| Compound | Symmetry | System | Functional | Remark | Result |
|---|---|---|---|---|---|
| pair of neutral Zr and Ru atoms in vacuum | - | lowest electronic state found, spin-unrestricted | scalar-relativistic r²SCAN | - | expectation value of the S² operator with the atoms 0.3 Å apart 2.01; expectation value of the S² operator with the atoms 0.35 Å apart 0.00; expectation value of the S² operator with the atoms 0.4 Å apart 2.59; expectation value of the S² operator with the atoms 0.45 Å apart 2.00; expectation value of the S² operator with the atoms 0.5 Å apart 2.01; expectation value of the S² operator with the atoms 0.6 Å apart 2.01 |
| nonpolar orthorhombic Pbcn Hf0.5Zr0.5O2 co-doped with 6.25% Ta on the cation sublattice and 3.12% N on the anion sublattice | - | stress-free, one quasi-random Hf15Zr15Ta2O62N2 cell | r²SCAN+rVV10 | not checked against measurements | pseudocubic lattice parameter, shortest axis 4.944 Å; intermediate axis length of the pseudocubic unit cell 5.193 Å; length of the longest pseudocubic cell edge 5.687 Å |
| 4H-SiC | - | point defect Cu(Si), 4H polytype, charge -2, spin 1/2, on the hexagonal site of Si, about Cs symmetry, nucleus: Si with 4 C at 1.85 to 1.91 Å, 3.05 Å from the atom with the most spin, mean of 2 alike | DD-PBE0 on HSE06 geometries | rough, as it's sensitive to the k-mesh; the isotropic part lacks core polarization | Fermi-contact hyperfine coupling a for silicon-29 10.2 MHz; ²⁹Si dipolar hyperfine coupling T (A∥ = a_iso + 2T) -1.21 MHz |
| ordered Sc0.125Al0.875N | Cm, No. 8 | point defect Cr(Sc), an ordered alloy | r²SCAN with HSE06 band edges | a charge may not be stable; this method missed its lab check | lowest stable defect charge state -2 e |
| titanium bromide (Ti7Br16) | Pnnm, No. 58 | - | rev-vdW-DF2 | has imaginary modes; open d shells are described poorly without a U | minimum Br-Ti distance 2.493 Å; nearest-neighbour Ti-Ti distance 2.864 Å |
| a-SiO2 with 4.1 OH/nm² | - | reaction O-H* + (O)2InMe* → (O)3In* + CH4 (later ligand exchange; following O-H* + InMe3 → O-InMe2* + CH4 and then O-H* + O-InMe2* → (O)2InMe* + CH4; the grafted In is bonded to two O of the surface), 1.45 nm² cell | transition-state theory on rev-vdW-DF2//r²SCAN+rVV10 | r2SCAN+rVV10 missed its lab check on barriers; may be largely strain; one patch of a glass that a learned potential made | log10[k(100 °C)/s⁻¹], starting from the first state of the path -4.6; log10[k(200 °C)/s⁻¹], starting from the first state of the path -1.0; log10[k(300 °C)/s⁻¹], starting from the first state of the path 1.3; log10[k(400 °C)/s⁻¹], starting from the first state of the path 3.0 |
| amorphous In-Ga-Zn oxide (In:Ga:Zn = 4:2:3) | - | In atom (bonded to 6 O; 3.82 Å from the defect) at an O vacancy holding one H (charge +1; as H on metal; the missing O was bonded to 1 In, 1 Ga and 1 Zn; nearest metals Ga at 2.0 Å, Zn at 2.0 Å, In at 2.2 Å, In at 3.2 Å and In at 3.3 Å) | LAK on r²SCAN geometries | such values missed their lab check, which had only other elements; a learned potential made the glass; includes a lasting rearrangement of the glass | ¹¹⁵In quadrupolar coupling constant C_Q 155 MHz |
| monoclinic (P21/c) ZrO2 with Sr on 6.25% of the cation sites and compensating vacancies on 3.12% of the O sites | - | stress-free, one quasi-random Zr30Sr2O62 cell | HSE06 hybrid DFT | not checked against measurements | average ion-clamped dielectric constant ε_∞ 4.39 |
| F-covered Al(110) at a coverage of 17.8 F atoms/nm², starting from the clean surface | - | reaction F(g) → F(surface), 0.90 nm² cell | r²SCAN+rVV10 | this method missed its lab check; a rebuilt layer, which a real surface needn't reach | cumulative average reaction energy up to this coverage, starting from zero -5.72 eV |
| fcc Rh(211) with a flat, clean surface | - | primitive surface cell | r2SCAN meta-GGA | - | Δd_12 -8.1 % |
| gas-phase ion-pair formation e⁻ + ZnEt(OSiH3) → ZnEt⁺ + SiH3O⁻ + e⁻ | - | - | CCSD(T)//ωB97X-D3(BJ) | not checked against measurements | thermochemical threshold E_th(0 K) 8.53 eV |
| gas-phase TiHF3 fragmenting into TiHF2 and atomic fluorine | - | - | ωB97M-V//ωB97X-D3(BJ) | not checked against measurements | bond dissociation energy at 0 K 5.81 eV |
| an extra Sb atom in amorphous Si3N4 | - | charge -1, Fermi level at mid-gap, mean over cells' lowest sites | r²SCAN+rVV10 on r²SCAN geometries | not checked against measurements; a learned potential made the glass; the guest binds to a flaw of the glass in some cells | solution energy relative to bulk Sb 3.44 eV; solution energy relative to an isolated Sb atom 0.65 eV |
| Al(N(CH3)2)Cl2 adsorbed on Al-terminated θ-CuAl2(001) | - | - | RPBE//rev-vdW-DF2 | the same calculation in rev-vdW-DF2 missed its lab check on binding energies | free energy of adsorption with harmonic vibrational contributions at 200 °C and 10 Pa 0.25 eV; free energy of adsorption with harmonic vibrational contributions at 300 °C and 10 Pa 0.53 eV; free energy of adsorption with harmonic vibrational contributions at 400 °C and 10 Pa 0.81 eV |
| single carbon adatom on the clean (001) face of tetragonal W2N isostructural with β-Mo2N | - | - | r²SCAN+rVV10 | not checked against measurements; the adatom is metastable, as it's lower once it enters or rearranges the surface; the slab's magnetism may be an artefact; the surface is metastable, as it has a lower form | energy of adsorption from the free atom (negative for stable adsorption) -7.879 eV |
| CF3COOH adsorbed on hydroxylated anatase TiO2(001), with 4.7 terminal OH per nm² | - | coverage 0.78 per nm², intact | rev-vdW-DF2//r²SCAN+rVV10 | not checked against measurements; the real surface's reconstruction is left out | electronic adsorption energy ΔE_ads, exothermic negative -0.83 eV |
| Al segregated to the Σ11 (113)[1-10] symmetric tilt GB in face-centred cubic Ir | - | 1.17 solute atoms per nm² | RPBE | the same calculation in r2SCAN missed its lab check | segregation energy at the most stable site, relative to the most stable site in bulk Ir (negative = bound) -0.21 eV |
| adsorbate-free Ru(0001) | - | band of the symmetric Ru-F stretch of F bonded to three Ru (one mode per cell) at the reacting site after the step MoF6 → MoF5* + F*, 1.0 nm² cell | rev-vdW-DF2 | such values missed their lab check in r2SCAN+rVV10; the product may have lower forms | harmonic normal-mode frequency 376 cm^-1 |
| reaction RhCp(CO)2* → RhCp(CO)* + CO* on Al/Rh-terminated RhAl(110) | - | - | RPBE//rev-vdW-DF2 | - | activation energy from the adsorbed reactant 0.17 eV; saddle-point energy with respect to the gaseous reactant -0.87 eV |
| amorphous multicomponent oxide with In, Ga and Zn cations in a mole ratio of 3:1:1 | - | O atom (bonded to 3 In and 1 Ga; 3.27 Å from the defect) at interstitial H (charge -1; as H on metal; nearest metals Zn at 1.7 Å, In at 1.9 Å, Zn at 2.5 Å, Ga at 3.0 Å and In at 3.1 Å) | r2SCAN meta-GGA | not checked against measurements; a learned potential made the glass; usually not the lowest form at this charge; without the cell's charged background, about 0.2 eV higher per unit of positive charge; with the core hole its sign may differ | initial-state O 1s core-level binding energy shift relative to the O average in the defect-free film 0.55 eV; initial-state contribution to the O 1s binding energy shift, referenced to the same atom with no defect present -0.10 eV |
| clean MnO(100) surface | - | reaction Mn* + 2 Hacac(g) → Mn vacancy holding 2 H + Mn(acac)2(g) at a top Mn atom (originally bonded to 5 O), 1.35 nm² cell | HSE06-D3(BJ)//r²SCAN+rVV10 | r2SCAN+rVV10 missed its lab check on which materials etch | overall reaction energy per removed atom 0.07 eV |
| amorphous In-Zn mixed oxide with a molar In-to-Zn ratio of 1:3 | - | O atom (neighbours Zn at 1.99 Å (which has 3 O), Zn at 2.02 Å (4 O), In at 2.13 Å (6 O), In at 2.30 Å (6 O)), defect-free, quenched sample 4 | LAK ΔSCF on r²SCAN geometries | not checked against measurements; a learned potential made the glass | O 1s binding energy relative to the average for oxygen in the defect-free film 0.41 eV |
| W-doped Janus 2H-WSSe monolayer, W on the S sublattice, free-standing | - | - | HSE06 hybrid DFT | such sites, shapes and spins missed their lab check | net spin polarization N_↑ − N_↓ in the +2 charge state 0.0 μ_B; net spin polarization N_↑ − N_↓ in the +1 charge state 1 μ_B; net spin polarization N_↑ − N_↓ in the 0 charge state 2 μ_B; net spin polarization N_↑ − N_↓ in the -1 charge state 3 μ_B |
| the gas-phase reaction Pb(OEt)4 → PbH(OEt)3 + MeCHO | - | - | transition-state theory on r²SCAN-D4//PBE0-D3(BJ) | not checked against measurements | log10 k∞ (s⁻¹) at 200 °C -4.4; log10 k∞ (s⁻¹) at 300 °C -1.3; log10 k∞ (s⁻¹) at 400 °C 0.9 |